Simulation summary

| compound | space group | theory | result | measured |
|---|---|---|---|---|
| Zr2C (dizirconium carbide) | P-3m1 | r²SCAN | largest atomic magnetic moment 0.08 Bohr magnetons; saturation magnetic polarisation J_s 0.00 T; magnitude of the spin polarization at the Fermi level 0.00 %; lowest energy among non-FM spin configurations, referenced to FM -13.1 meV per magnetic atom | - |
| Ti3Cu3Sb4 | P-3m1 | r²SCAN+rVV10 | density 7.00 g/cc; energy above the lowest-energy combination of other phases 24 meV per atom; cohesive energy of the solid 4.18 eV per atom; density of states at the Fermi energy 0.44 per eV per atom | - |
| Ga5Ca4As | P-3m1 | PET-MAD, harmonic, on a structure that the potential relaxed and DFT didn't | wavenumber of the lowest-lying q = 0 optical phonon computed with an ML potential (negative for an unstable mode) 36 1/cm; ω_max(Γ) (MLIP, no LO-TO splitting) 259 1/cm; lowest phonon frequency at cell-doubling wavevectors from a machine-learning potential (negative if imaginary) 16 1/cm; MLIP minimum phonon frequency ω_min (negative if imaginary, otherwise 0) 0 1/cm; highest phonon frequency from a machine-learned interatomic potential 276 1/cm; MLIP-predicted mean phonon wavenumber 147 1/cm | - |
| CdLa2S4 | I-42d | r²SCAN | density 5.17 g/cc; cohesive energy of the solid 4.91 eV per atom | CdLa2S4 (Th3P4 type, I-43d): density 5.19 g/cm³ (X-ray density) |
| V11MnN6 | Cm | r²SCAN | rigidity modulus 142 GPa; Young modulus 361 GPa | - |
| Fe3Mn2F15 | C2/c | r²SCAN | largest atomic magnetic moment 3.94 Bohr magnetons; saturation magnetic polarisation J_s 0.00 T; lowest energy among non-FM spin configurations, referenced to FM -110 meV per magnetic atom | - |
| Zn2Mn9Nb2Ti5 | C2 | r²SCAN | theoretical band-gap energy 0.00 eV | - |
| TaF (tantalum monofluoride) | P-1 | r²SCAN | volume 15.7 Å3/atom | - |
| SnCrF7 | C2221 | r²SCAN+U+rVV10 | magnetic moment 0.00 μ_B/atom | - |
| W3S7 | C2 | r²SCAN+rVV10 | density 6.58 g/cc; energy above the lowest-energy combination of other phases 16 meV per atom; cohesive energy of the solid 5.48 eV per atom | - |
| NbTiBa2O6 | I41/amd | r²SCAN | rigidity modulus 109 GPa; Young modulus 273 GPa | - |
| Sc2Sr2O5 | C2/m | r²SCAN | magnetic moment 0.00 μ_B/atom | - |